Simulation summary

F/a-Al2O3 at 7.2 F atoms nm⁻², surface Al atom (bonded to 4 O; 2.9 Å below the surface's top heavy atom; one of 2 alike) by HSE06 ΔSCF on r²SCAN+rVV10 geometries (remark: its lab check passed, but had no case like this; one small patch, and a learned potential made the glass; the surface is metastable, as it has a lower form; its calibration, in a metal, may not carry over) → core-level Al 2p3/2 binding energy (from the vacuum level, calibrated to one measured line) 80.52 eV